Calculated properties

With r2SCAN, we obtain for brittle cleavage along a (111) sheet of Cr solutes occupying Co lattice sites in CoSi₂ (#225) (fluorite-type structure, 2.05 Cr per nm² or 1 per 4 primitive cells of the plane, neutral cell, cut between atomic planes 1.53 Å apart, with Si outermost on both sides) (remark: not checked against measurements) a change in the rigid work of separation per Cr atom (from the pure crystal's) of -0.43 eV, a peak traction (in rigid separation) of 29.7 GPa and a relative change in the peak traction (from the pure crystal's) of -3.2 %.